Computed values

| compound | space group | case | method | result |
|---|---|---|---|---|
| Bi2 O3 | P21/c, #14 | missing O atom, 4e site (0.22, 0.56, 0.57) | r2SCAN with HSE06 band edges | zero phonon line (hole capture at charge 0) 1.90 eV; relaxation energy (hole capture at charge 0) 0.85 eV; mean phonon energy (hole capture at charge 0) 33 meV; lower bound on the Huang Rhys factor (hole capture at charge 0) 25.9; classical barrier to nonradiative capture (hole capture at charge 0) 0.32 eV; emission peak if radiative (hole capture at charge 0) 1.04 eV |
| Ba1 Ca1 N1 | R3m, #160 | - | r2SCAN+rVV10 | exfoliation energy 65.0 meV/Å²; exfoliation energy 265 meV/atom; layer states at Fermi level 1.17 per eV per atom; layer step in vacuum level 0.34 eV; layer thickness between outermost nuclei 2.76 Å |